{"compound": "isolated Xe⁰–Ta⁰ atom pair", "system": "lowest electronic state found, spin-unrestricted", "method": "scalar-relativistic r2SCAN", "expectation value of S² (1.5 Å apart)": 3.77, "expectation value of S² (1.6 Å apart)": 3.77, "expectation value of S² (1.8 Å apart)": 8.76, "expectation value of S² (2 Å apart)": 8.76, "expectation value of S² (2.2 Å apart)": 8.76, "expectation value of S² (2.4 Å apart)": 8.76}
{"compound": "an isolated pair of neutral In and Sn atoms", "system": "lowest electronic state found, spin-unrestricted", "method": "scalar-relativistic r2SCAN", "expectation value of S² (0.35 Å apart)": 3.76, "expectation value of S² (0.4 Å apart)": 3.76, "expectation value of S² (0.45 Å apart)": 3.76, "expectation value of S² (0.5 Å apart)": 1.75, "expectation value of S² (0.6 Å apart)": 0.75, "expectation value of S² (0.7 Å apart)": 0.76}
{"compound": "isolated N⁰–Al⁰ atom pair", "system": "lowest electronic state found, spin-unrestricted", "method": "scalar-relativistic r2SCAN", "expectation value of S² (0.3 Å apart)": 0.00, "expectation value of S² (0.35 Å apart)": 0.00, "expectation value of S² (0.4 Å apart)": 0.00, "expectation value of S² (0.45 Å apart)": 0.00, "expectation value of S² (0.5 Å apart)": 0.00, "expectation value of S² (0.6 Å apart)": 0.00}
{"compound": "isolated Be⁰–K⁰ atom pair", "system": "lowest electronic state found, spin-unrestricted", "method": "scalar-relativistic r2SCAN", "expectation value of S² (1.3 Å apart)": 3.75, "expectation value of S² (1.4 Å apart)": 3.75, "expectation value of S² (1.5 Å apart)": 3.75, "expectation value of S² (1.6 Å apart)": 3.75, "expectation value of S² (1.8 Å apart)": 0.78, "expectation value of S² (2 Å apart)": 0.78}
{"compound": "isolated Cr⁰–Ge⁰ atom pair", "system": "lowest electronic state found, spin-unrestricted", "method": "scalar-relativistic r2SCAN", "expectation value of S² (1.2 Å apart)": 6.08, "expectation value of S² (1.3 Å apart)": 6.10, "expectation value of S² (1.4 Å apart)": 6.13, "expectation value of S² (1.5 Å apart)": 6.18, "expectation value of S² (1.6 Å apart)": 6.27, "expectation value of S² (1.8 Å apart)": 6.59}
{"compound": "an isolated pair of neutral Ni and Ag atoms", "system": "lowest electronic state found, spin-unrestricted", "method": "scalar-relativistic r2SCAN", "expectation value of S² (0.7 Å apart)": 0.77, "expectation value of S² (0.8 Å apart)": 0.77, "expectation value of S² (0.9 Å apart)": 0.80, "expectation value of S² (1 Å apart)": 0.86, "expectation value of S² (1.1 Å apart)": 0.77, "expectation value of S² (1.2 Å apart)": 0.76}
{"compound": "isolated Mg⁰–Zr⁰ atom pair", "system": "lowest electronic state found, spin-unrestricted", "method": "scalar-relativistic r2SCAN", "expectation value of S² (1.8 Å apart)": 6.22, "expectation value of S² (2 Å apart)": 6.22, "expectation value of S² (2.2 Å apart)": 6.17, "expectation value of S² (2.4 Å apart)": 6.02, "expectation value of S² (2.6 Å apart)": 6.01}
{"compound": "isolated Si⁰–Hf⁰ atom pair", "system": "lowest electronic state found, spin-unrestricted", "method": "scalar-relativistic r2SCAN", "expectation value of S² (1.2 Å apart)": 2.01, "expectation value of S² (1.3 Å apart)": 2.01, "expectation value of S² (1.4 Å apart)": 0.73, "expectation value of S² (1.5 Å apart)": 0.58, "expectation value of S² (1.6 Å apart)": 2.01, "expectation value of S² (1.8 Å apart)": 0.66}
{"compound": "isolated In⁰–Hf⁰ atom pair", "system": "lowest electronic state found, spin-unrestricted", "method": "scalar-relativistic r2SCAN", "expectation value of S² (0.9 Å apart)": 3.77, "expectation value of S² (1 Å apart)": 8.76, "expectation value of S² (1.1 Å apart)": 8.76, "expectation value of S² (1.2 Å apart)": 8.76, "expectation value of S² (1.3 Å apart)": 8.76, "expectation value of S² (1.4 Å apart)": 8.76}
{"compound": "an isolated pair of neutral As and Rh atoms", "system": "lowest electronic state found, spin-unrestricted", "method": "scalar-relativistic r2SCAN", "expectation value of S² (0.7 Å apart)": 2.01, "expectation value of S² (0.8 Å apart)": 2.01, "expectation value of S² (0.9 Å apart)": 2.01, "expectation value of S² (1 Å apart)": 2.10, "expectation value of S² (1.1 Å apart)": 2.01, "expectation value of S² (1.2 Å apart)": 2.01}
{"compound": "isolated F⁰–Te⁰ atom pair", "system": "lowest electronic state found, spin-unrestricted", "method": "scalar-relativistic r2SCAN", "expectation value of S² (0.5 Å apart)": 0.76, "expectation value of S² (0.6 Å apart)": 0.76, "expectation value of S² (0.7 Å apart)": 0.76, "expectation value of S² (0.8 Å apart)": 0.75, "expectation value of S² (0.9 Å apart)": 0.76, "expectation value of S² (1 Å apart)": 0.76}
{"compound": "isolated Pd⁰–Lu⁰ atom pair", "system": "lowest electronic state found, spin-unrestricted", "method": "scalar-relativistic r2SCAN", "expectation value of S² (0.35 Å apart)": 0.75, "expectation value of S² (0.4 Å apart)": 0.75, "expectation value of S² (0.45 Å apart)": 3.76, "expectation value of S² (0.5 Å apart)": 3.75, "expectation value of S² (0.6 Å apart)": 3.75, "expectation value of S² (0.7 Å apart)": 3.75}
{"compound": "isolated Sr⁰–Au⁰ atom pair", "system": "lowest electronic state found, spin-unrestricted", "method": "scalar-relativistic r2SCAN", "expectation value of S² (0.8 Å apart)": 0.77, "expectation value of S² (0.9 Å apart)": 0.76, "expectation value of S² (1 Å apart)": 0.76, "expectation value of S² (1.1 Å apart)": 0.76, "expectation value of S² (1.2 Å apart)": 0.76, "expectation value of S² (1.3 Å apart)": 0.76}
{"compound": "an isolated pair of neutral S and Br atoms", "system": "lowest electronic state found, spin-unrestricted", "method": "scalar-relativistic r2SCAN", "expectation value of S² (0.2 Å apart)": 3.76, "expectation value of S² (0.25 Å apart)": 3.75, "expectation value of S² (0.3 Å apart)": 3.75, "expectation value of S² (0.35 Å apart)": 3.76, "expectation value of S² (0.4 Å apart)": 3.76, "expectation value of S² (0.45 Å apart)": 3.76}
{"compound": "isolated Ge⁰–In⁰ atom pair", "system": "lowest electronic state found, spin-unrestricted", "method": "scalar-relativistic r2SCAN", "expectation value of S² (2.4 Å apart)": 3.76}
{"compound": "isolated Li⁰–W⁰ atom pair", "system": "lowest electronic state found, spin-unrestricted", "method": "scalar-relativistic r2SCAN", "expectation value of S² (0.4 Å apart)": 0.75, "expectation value of S² (0.45 Å apart)": 0.76, "expectation value of S² (0.5 Å apart)": 0.76, "expectation value of S² (0.6 Å apart)": 0.76, "expectation value of S² (0.7 Å apart)": 0.76, "expectation value of S² (0.8 Å apart)": 0.76}
{"compound": "an isolated pair of neutral Ca and Sr atoms", "system": "lowest electronic state found, spin-unrestricted", "method": "scalar-relativistic r2SCAN", "expectation value of S² (3.25 Å apart)": 1.17, "expectation value of S² (3.5 Å apart)": 1.18, "expectation value of S² (3.75 Å apart)": 0.07, "expectation value of S² (4 Å apart)": 0.00}
{"compound": "isolated S⁰–Rb⁰ atom pair", "system": "lowest electronic state found, spin-unrestricted", "method": "scalar-relativistic r2SCAN", "expectation value of S² (0.2 Å apart)": 0.75, "expectation value of S² (0.25 Å apart)": 0.75, "expectation value of S² (0.3 Å apart)": 0.75, "expectation value of S² (0.35 Å apart)": 0.75, "expectation value of S² (0.4 Å apart)": 0.75, "expectation value of S² (0.45 Å apart)": 0.75}
{"compound": "isolated Fe⁰–Os⁰ atom pair", "system": "lowest electronic state found, spin-unrestricted", "method": "scalar-relativistic r2SCAN", "expectation value of S² (0.3 Å apart)": 2.01, "expectation value of S² (0.35 Å apart)": 2.01, "expectation value of S² (0.4 Å apart)": 2.01, "expectation value of S² (0.45 Å apart)": 2.02, "expectation value of S² (0.5 Å apart)": 2.03, "expectation value of S² (0.6 Å apart)": 6.01}
{"compound": "isolated Al⁰–Br⁰ atom pair", "system": "lowest electronic state found, spin-unrestricted", "method": "scalar-relativistic r2SCAN", "expectation value of S² (0.5 Å apart)": 1.00, "expectation value of S² (0.6 Å apart)": 2.00, "expectation value of S² (0.7 Å apart)": 0.00, "expectation value of S² (0.8 Å apart)": 0.00, "expectation value of S² (0.9 Å apart)": 0.00, "expectation value of S² (1 Å apart)": 0.00}
{"compound": "isolated Sr⁰–Nb⁰ atom pair", "system": "lowest electronic state found, spin-unrestricted", "method": "scalar-relativistic r2SCAN", "expectation value of S² (0.7 Å apart)": 0.76, "expectation value of S² (0.8 Å apart)": 0.77, "expectation value of S² (0.9 Å apart)": 0.75, "expectation value of S² (1 Å apart)": 3.76, "expectation value of S² (1.1 Å apart)": 0.76, "expectation value of S² (1.2 Å apart)": 3.76}
{"compound": "an isolated pair of neutral N and Hg atoms", "system": "lowest electronic state found, spin-unrestricted", "method": "scalar-relativistic r2SCAN", "expectation value of S² (1.1 Å apart)": 0.75, "expectation value of S² (1.2 Å apart)": 0.76, "expectation value of S² (1.3 Å apart)": 0.76, "expectation value of S² (1.4 Å apart)": 0.76, "expectation value of S² (1.5 Å apart)": 0.76, "expectation value of S² (1.6 Å apart)": 0.76}
{"compound": "isolated Na⁰–Kr⁰ atom pair", "system": "lowest electronic state found, spin-unrestricted", "method": "scalar-relativistic r2SCAN", "expectation value of S² (0.5 Å apart)": 0.75, "expectation value of S² (0.6 Å apart)": 0.76, "expectation value of S² (0.7 Å apart)": 0.76, "expectation value of S² (0.8 Å apart)": 0.76, "expectation value of S² (0.9 Å apart)": 0.76, "expectation value of S² (1 Å apart)": 0.76}
{"compound": "isolated Br⁰–Kr⁰ atom pair", "system": "lowest electronic state found, spin-unrestricted", "method": "scalar-relativistic r2SCAN", "expectation value of S² (1.3 Å apart)": 0.75, "expectation value of S² (1.4 Å apart)": 0.75, "expectation value of S² (1.5 Å apart)": 0.75, "expectation value of S² (1.6 Å apart)": 0.75, "expectation value of S² (1.8 Å apart)": 0.75, "expectation value of S² (2 Å apart)": 0.75}
{"compound": "isolated Pd⁰–Xe⁰ atom pair", "system": "lowest electronic state found, spin-unrestricted", "method": "scalar-relativistic r2SCAN", "expectation value of S² (1.4 Å apart)": 0.00, "expectation value of S² (1.5 Å apart)": 0.00, "expectation value of S² (1.6 Å apart)": 0.00, "expectation value of S² (1.8 Å apart)": 0.00, "expectation value of S² (2 Å apart)": 0.00, "expectation value of S² (2.2 Å apart)": 0.00}
{"compound": "isolated Ar⁰–Rh⁰ atom pair", "system": "lowest electronic state found, spin-unrestricted", "method": "scalar-relativistic r2SCAN", "expectation value of S² (1.2 Å apart)": 0.75, "expectation value of S² (1.3 Å apart)": 0.76, "expectation value of S² (1.4 Å apart)": 0.76, "expectation value of S² (1.5 Å apart)": 0.76, "expectation value of S² (1.6 Å apart)": 0.76, "expectation value of S² (1.8 Å apart)": 0.76}
{"compound": "an isolated pair of neutral Sr and Xe atoms", "system": "lowest electronic state found, spin-unrestricted", "method": "scalar-relativistic r2SCAN", "expectation value of S² (0.35 Å apart)": 6.01, "expectation value of S² (0.4 Å apart)": 2.01, "expectation value of S² (0.45 Å apart)": 0.00, "expectation value of S² (0.5 Å apart)": 6.01, "expectation value of S² (0.6 Å apart)": 0.00, "expectation value of S² (0.7 Å apart)": 0.00}
{"compound": "isolated Ne⁰–As⁰ atom pair", "system": "lowest electronic state found, spin-unrestricted", "method": "scalar-relativistic r2SCAN", "expectation value of S² (0.15 Å apart)": 0.75, "expectation value of S² (0.2 Å apart)": 0.75, "expectation value of S² (0.25 Å apart)": 0.76, "expectation value of S² (0.3 Å apart)": 0.75, "expectation value of S² (0.35 Å apart)": 0.75, "expectation value of S² (0.4 Å apart)": 0.75}
{"compound": "isolated Se⁰–Ir⁰ atom pair", "system": "lowest electronic state found, spin-unrestricted", "method": "scalar-relativistic r2SCAN", "expectation value of S² (1.4 Å apart)": 0.76, "expectation value of S² (1.5 Å apart)": 0.76, "expectation value of S² (1.6 Å apart)": 0.76, "expectation value of S² (1.8 Å apart)": 0.77, "expectation value of S² (2 Å apart)": 3.78}
{"compound": "isolated Ga⁰–Bi⁰ atom pair", "system": "lowest electronic state found, spin-unrestricted", "method": "scalar-relativistic r2SCAN", "expectation value of S² (0.8 Å apart)": 0.00, "expectation value of S² (0.9 Å apart)": 0.00, "expectation value of S² (1 Å apart)": 0.00, "expectation value of S² (1.1 Å apart)": 0.00, "expectation value of S² (1.2 Å apart)": 0.00, "expectation value of S² (1.3 Å apart)": 0.00}
{"compound": "isolated Zr⁰–Rh⁰ atom pair", "system": "lowest electronic state found, spin-unrestricted", "method": "scalar-relativistic r2SCAN", "expectation value of S² (1.3 Å apart)": 0.76, "expectation value of S² (1.4 Å apart)": 0.76, "expectation value of S² (1.5 Å apart)": 0.77, "expectation value of S² (1.6 Å apart)": 0.78, "expectation value of S² (1.8 Å apart)": 0.90, "expectation value of S² (2 Å apart)": 0.87}
{"compound": "isolated Sr⁰–Y⁰ atom pair", "system": "lowest electronic state found, spin-unrestricted", "method": "scalar-relativistic r2SCAN", "expectation value of S² (2.2 Å apart)": 3.77, "expectation value of S² (2.4 Å apart)": 3.79, "expectation value of S² (2.6 Å apart)": 3.96, "expectation value of S² (2.8 Å apart)": 1.91, "expectation value of S² (3 Å apart)": 1.94}